Calculated properties

According to r2SCAN+rVV10, Rb2NaAlP2 (rubidium sodium aluminum phosphide) in Ibam has an electron density of states mass of 0.23 m_e, an effective density of conduction states at 300 K of 2.8e+18 per cm³, a distance to the next conduction band of 0.29 eV, a hole mass of 2.1 m_e, a hole density of states mass of 4.2 m_e and an effective density of valence states at 300 K of 2.2e+20 per cm³.
According to HSE, Sr2Sn2Bi intermetallic in P4/mbm has a calculated band gap of 0.0 eV.